Rb2AmTe3O12 (R-3m) by r2SCAN => electron density of states mass 6.1 m_e, effective density of conduction states at 300 K 3.7e+20 per cm³, distance to the next conduction band of its spin 0.01 eV, hole mass 9.0 m_e, hole density of states mass 6.4 m_e, effective density of valence states at 300 K 4.1e+20 per cm³
K3La2ErSe6 (C2/m) by r2SCAN+rVV10 => electron density of states mass 1.5 m_e, effective density of conduction states at 300 K 4.5e+19 per cm³, distance to the next conduction band 0.23 eV, hole mass 0.98 m_e, hole density of states mass 1.7 m_e, effective density of valence states at 300 K 5.7e+19 per cm³
NH7F4 (R3c) by r2SCAN+rVV10 => electron density of states mass 0.58 m_e, effective density of conduction states at 300 K 1.1e+19 per cm³, distance to the next conduction band 3.78 eV, hole mass 13 m_e, hole density of states mass 27 m_e, effective density of valence states at 300 K 3.4e+21 per cm³
Mg3Fr2F8 (C2/m) by r2SCAN => electron density of states mass 0.50 m_e, effective density of conduction states at 300 K 8.8e+18 per cm³, distance to the next conduction band 1.33 eV, hole mass 4.9 m_e, hole density of states mass 6.6 m_e, effective density of valence states at 300 K 4.3e+20 per cm³
Ba2(CO3)F2 (Pbcn) by r2SCAN => electron density of states mass 1.2 m_e, effective density of conduction states at 300 K 3.3e+19 per cm³, distance to the next conduction band 0.12 eV, hole mass 8.4 m_e, hole density of states mass 8.9 m_e, effective density of valence states at 300 K 6.7e+20 per cm³
GaH4Br (P1) by r2SCAN+rVV10 => electron density of states mass 2.7 m_e, effective density of conduction states at 300 K 1.1e+20 per cm³, distance to the next conduction band 0.76 eV, hole mass 1.5 m_e, hole density of states mass 3.8 m_e, effective density of valence states at 300 K 1.9e+20 per cm³
TcNaKBr6 (P-31c) by r2SCAN+rVV10 => electron density of states mass 9.5 m_e, effective density of conduction states at 300 K 7.4e+20 per cm³, distance to the next conduction band of its spin 0.00 eV, hole mass 13 m_e, hole density of states mass 13 m_e, effective density of valence states at 300 K 1.1e+21 per cm³
AgRbCl2 (Cmcm) by r2SCAN+rVV10 => electron density of states mass 0.42 m_e, effective density of conduction states at 300 K 6.7e+18 per cm³, distance to the next conduction band 1.94 eV, hole mass 1.7 m_e, hole density of states mass 2.3 m_e, effective density of valence states at 300 K 8.7e+19 per cm³
Na2In2Te3S (C2) by r2SCAN+rVV10 => electron density of states mass 0.24 m_e, effective density of conduction states at 300 K 3e+18 per cm³, distance to the next conduction band 0.92 eV, hole mass 0.74 m_e, hole density of states mass 0.91 m_e, effective density of valence states at 300 K 2.2e+19 per cm³
InMnKBr4 (P21/m) by r2SCAN+U+rVV10 => electron density of states mass 0.89 m_e, effective density of conduction states at 300 K 2.1e+19 per cm³, distance to the next conduction band of its spin 0.20 eV, hole mass 2.4 m_e, hole density of states mass 2.8 m_e, effective density of valence states at 300 K 1.2e+20 per cm³
Zn4Pb2Ba4B14O31 (P1) by r2SCAN => electron density of states mass 2.6 m_e, effective density of conduction states at 300 K 1.1e+20 per cm³, distance to the next conduction band 0.45 eV, hole mass 2.4 m_e, hole density of states mass 2.9 m_e, effective density of valence states at 300 K 1.3e+20 per cm³
C14H18BrNO4S (P21) by r2SCAN+rVV10 => electron density of states mass 13 m_e, effective density of conduction states at 300 K 1.2e+21 per cm³, distance to the next conduction band 0.00 eV, hole density of states mass 24 m_e, effective density of valence states at 300 K 3e+21 per cm³, distance to the next valence band 0.00 eV
LiCaAl3N4 (I41/a) by r2SCAN => electron density of states mass 0.69 m_e, effective density of conduction states at 300 K 1.4e+19 per cm³, distance to the next conduction band 0.05 eV, hole mass 1.6 m_e, hole density of states mass 2.3 m_e, effective density of valence states at 300 K 8.8e+19 per cm³
Ce2CaCs2S6 (C2/m) by r2SCAN+rVV10 => electron density of states mass 27 m_e, effective density of conduction states at 300 K 3.4e+21 per cm³, distance to the next conduction band 0.00 eV, hole mass 2.5 m_e, hole density of states mass 4.4 m_e, effective density of valence states at 300 K 2.3e+20 per cm³
Ag2S3 (Fdd2) by r2SCAN+rVV10 => electron density of states mass 1.1 m_e, effective density of conduction states at 300 K 3.1e+19 per cm³, distance to the next conduction band 0.00 eV, hole mass 0.56 m_e, hole density of states mass 0.61 m_e, effective density of valence states at 300 K 1.2e+19 per cm³
C10H7BF2 (P21/c) by r2SCAN+rVV10 => electron density of states mass 13 m_e, effective density of conduction states at 300 K 1.2e+21 per cm³, distance to the next conduction band 0.00 eV, hole mass 3.3 m_e, hole density of states mass 3.8 m_e, effective density of valence states at 300 K 1.8e+20 per cm³
Na4CsBr5 (C2/m) by r2SCAN+rVV10 => electron density of states mass 0.37 m_e, effective density of conduction states at 300 K 5.5e+18 per cm³, distance to the next conduction band 1.31 eV, hole mass 4.2 m_e, hole density of states mass 5.0 m_e, effective density of valence states at 300 K 2.8e+20 per cm³
WMg2O5 (Cmcm) by r2SCAN => electron density of states mass 1.6 m_e, effective density of conduction states at 300 K 4.9e+19 per cm³, distance to the next conduction band 0.09 eV, hole mass 2.0 m_e, hole density of states mass 2.3 m_e, effective density of valence states at 300 K 8.5e+19 per cm³
SrBa2PoO6 (R-3) by r2SCAN => electron density of states mass 0.63 m_e, effective density of conduction states at 300 K 1.3e+19 per cm³, distance to the next conduction band 3.40 eV, hole mass 3.5 m_e, hole density of states mass 10 m_e, effective density of valence states at 300 K 8.4e+20 per cm³
HfSrLi2Cl8 (P-1) by r2SCAN+rVV10 => electron density of states mass 3.3 m_e, effective density of conduction states at 300 K 1.5e+20 per cm³, distance to the next conduction band 0.20 eV, hole mass 3.5 m_e, hole density of states mass 4.0 m_e, effective density of valence states at 300 K 2e+20 per cm³
CeLi2Rb2Se4 (C2/m) by r2SCAN+rVV10 => electron density of states mass 29 m_e, effective density of conduction states at 300 K 4e+21 per cm³, distance to the next conduction band 0.00 eV, hole mass 2.5 m_e, hole density of states mass 4.7 m_e, effective density of valence states at 300 K 2.6e+20 per cm³
KTb(SeO4)2 (P-3) by r2SCAN => electron density of states mass 0.60 m_e, effective density of conduction states at 300 K 1.2e+19 per cm³, distance to the next conduction band 1.31 eV, hole mass 11 m_e, hole density of states mass 17 m_e, effective density of valence states at 300 K 1.7e+21 per cm³
Rb3KSe2O6 (P-3m1) by r2SCAN => electron density of states mass 2.6 m_e, effective density of conduction states at 300 K 1e+20 per cm³, distance to the next conduction band 0.49 eV, hole mass 7.3 m_e, hole density of states mass 6.1 m_e, effective density of valence states at 300 K 3.8e+20 per cm³
MgMnP2O7 (P-1) by r2SCAN+U => electron density of states mass 0.52 m_e, effective density of conduction states at 300 K 9.4e+18 per cm³, distance to the next conduction band of its spin 0.64 eV, hole mass 27 m_e, hole density of states mass 18 m_e, effective density of valence states at 300 K 2e+21 per cm³